HfMnO₄ (space group P2₁/c)
functional: r2SCANh
calculated VBM–CBM gap: 2.09 eV

SiSeS (space group Pm)
functional: HSE06+D3
calculated VBM–CBM gap: 3.42 eV

Ba3Sn2O7 (space group Cmmm), -1.6% biaxial strain in the (100) plane
functional: r2SCAN
calculated VBM–CBM gap: 2.60 eV

wolframite indium niobate, +2% (001) biaxial strain, out-of-plane dimension fixed
functional: r2SCAN
calculated VBM–CBM gap: 3.55 eV

SrIr₂Si₂ (space group I4/mmm), +3% uniaxial deformation along [100], cell otherwise fixed
functional: HSEsol
calculated VBM–CBM gap: 0.00 eV

Y2Zn2In (space group P4/mbm)
functional: vdW-DF-cx
calculated VBM–CBM gap: 0.00 eV

SrCu2SiS4 (space group P-42c), at 6 GPa
functional: HSE06
calculated VBM–CBM gap: 2.13 eV
observed: SrCu2SiS4 (trigonal) at ambient pressure: band gap = 3.4 eV

CoPtRu₂Si₅ (space group P3m1), constrained to the CoPtNi₂Si₅ lattice
functional: HSEsol
calculated VBM–CBM gap: 0.00 eV

ordered PbS₀.₄Se₀.₄Te₀.₂ (space group C2/m), uniaxial strain ε = -2.25% along [010]
functional: GLLB-SC
calculated VBM–CBM gap: 0.79 eV

TiW₂NiSi₄ (space group Pm), uniaxial strain ε = +2.4% along [010]
functional: r2SCAN
calculated VBM–CBM gap: 0.00 eV

C₁₀Br₈N₂ (space group P2₁/c)
functional: DD-RSH-CAM
calculated VBM–CBM gap: 4.64 eV

ordered GeSb₂Se₀.₅Te₃.₅ (space group Pm), shear strain of +2.25% between the [010] and [001] directions
functional: rev-vdW-DF2
remark: doubtful: the gap is so narrow that the bands may be crossed or inverted
calculated VBM–CBM gap: 0.12 eV

Mg2ZnTe3 (space group Immm)
functional: PBEsol
calculated VBM–CBM gap: 0.00 eV

Rb2SiH6 (space group Fm-3m)
functional: HSE06
calculated VBM–CBM gap: 3.16 eV

HgGa4As4Se (space group R3m), +3.6% uniaxial strain along [1-100], other dimensions held
functional: HSE06
calculated VBM–CBM gap: 0.67 eV

MoPt₂ (space group Immm), external pressure of 8 GPa
functional: LDA
calculated VBM–CBM gap: 0.00 eV